DFT-r2SCAN gives Fᵢ diffusion in delta-titanium(III) nitride (path: the lowest for long-range travel) (remark: not checked against measurements) a diffusion barrier of 1.14 eV, a migration volume (positive if pressure raises the barrier) of 2.3 Å³, a lowest slope of migration energy vs. tensile biaxial strain in the (001) plane among hop orientations of -384 meV/%, a rate of change of the diffusion barrier with equibiaxial tensile strain in the (001) plane, highest value over orientations of 92 meV/%, a lower limit over orientations of the slope of hopping barrier versus tensile strain, uniaxial loading along [100] of -157 meV/% and a max. dE_m/dε over orientations (uniaxial stress ∥ [100], tensile ε > 0) of 233 meV/%.

PBEsol on r2SCAN geometries predicts that Al diffusion via vacancies in tantalum(IV) carbide (TaC) (Fm3̄m) (on C's site, paired with a vacancy of C) (remark: not checked against measurements; activation energies built on it missed their lab check) has an E_m (3D) of 2.34 eV and a maximum saddle-point energy of the dopant-moving jumps, with the lowest dopant–vacancy pair as zero of 2.20 eV.

DD-PBE0 predicts that diffusion of the O vacancy in bulk corundum Al2O3 (charge 0) (remark: not checked against measurements; not relaxed in its magnetic state) has a migration barrier E_m of 4.92 eV.

DFT-PBEsol predicts that a single palladium adatom on the palladium/silicon-terminated (0001) face of Fe₂P-structured Pd₂Si (ideal cut, lowest-energy termination) (remark: the same calculation in r2SCAN missed its lab check on pure metals' adatoms; the crystal distorts easily, so it may depend on the cell) has an E_m of 0.58 eV and a diffusion activation energy including the defect formation energy, for the stoichiometric crystal at 300 °C of 1.25 eV.

DFT-r2SCAN gives a Cu self-interstitial in CuAl (C2/m) (cell with β = 125°) (remark: this method missed its lab check on diffusion in compounds) a migration energy E_m (∥ b) of 1.35 eV and an activation energy for diffusion along b (formation + migration), stoichiometric crystal at 300 °C of 1.88 eV.

RPBE gives a Sc vacancy defect in scandium trialuminide (Al₃Sc) (Pm3̄m) (remark: the same calculation in r2SCAN missed its lab check on diffusion in compounds; a lower path may exist) a diffusion barrier of 3.24 eV and an activation enthalpy of diffusion, ΔH_f + ΔH_m, at stoichiometry and 300 °C of 4.32 eV.

RPBE on r2SCAN geometries gives Sn diffusion via vacancies in tungsten silicide (WSi₂) (I4/mmm) (on Si's site, paired with a vacancy of Si) (remark: not checked against measurements; activation energies built on it missed their lab check) a migration barrier within the (001) plane of 0.83 eV, an upper-bound activation energy for migration in three dimensions of 1.62 eV and a maximum saddle-point energy of the dopant-moving jumps, with the lowest dopant–vacancy pair as zero of 0.52 eV.

DFT-PBEsol predicts that a Ni vacancy defect in Al₃Ni (Pnma) (remark: the same calculation in r2SCAN missed its lab check on diffusion in compounds) has a migration energy E_m (∥ b) of 2.28 eV and an activation energy for diffusion along b (formation + migration), stoichiometric crystal at 300 °C of 3.34 eV.

DFT-r2SCAN gives diffusion of the Si self-interstitial along the coincidence interface of tetragonal MoSi2(110) with Si-terminated 3C-SiC(111) (matched at 4:9 surface cells, rotated by 0.1°, SiC strained by -2% and -2.3%) (remark: this method missed its lab check; an idealized interface) a [1̄11] migration barrier of 0.89 eV, a migration activation energy in-plane, at right angles to [1̄11] of 0.89 eV, a lowest-direction migration energy relative to bulk of 0.47 eV and a migration barrier in the easiest direction minus the bulk's, plus the segregation energy of -2.87 eV.

DFT-r2SCAN gives Ag diffusion via vacancies in moly disilicide (MoSi₂) (I4/mmm) (on Si's site, paired with a vacancy of Si) (remark: not checked against measurements; activation energies built on it missed their lab check) a migration barrier within the (001) plane of 0.74 eV, an upper-bound activation energy for migration in three dimensions of 1.72 eV and a maximum saddle-point energy of the dopant-moving jumps, with the lowest dopant–vacancy pair as zero of 0.09 eV.

HSE06 on r2SCAN geometries predicts that Si migration by the vacancy mechanism in W2C (P-31m) (on W's site, paired with a vacancy of W) (remark: not checked against measurements; a hybrid on so coarse a k-mesh is unreliable in a metal; activation energies built on it missed their lab check) has a migration barrier E_m (∥ [001]) of 2.91 eV.

optB86b-vdW on r2SCAN geometries predicts that La migration by the vacancy mechanism in TiAl3 (I4/mmm) (on Al's site, paired with a vacancy of Al) (remark: not checked against measurements; activation energies built on it missed their lab check) has a migration barrier within the (001) plane of 1.92 eV, an upper-bound activation energy for migration in three dimensions of 2.50 eV and a maximum saddle-point energy of the dopant-moving jumps, with the lowest dopant–vacancy pair as zero of 1.93 eV.